{"formula": "an SnS-type monolayer of SnS", "case": "at -2% strain along the armchair axis with the other axis held, in a form with the cell's two metals shifted opposite ways, on the polar form's lattice", "xc": "r²SCAN", "remark": "not checked against measurements", "energy relative to the polar form [meV per 4-atom cell]": 83.92}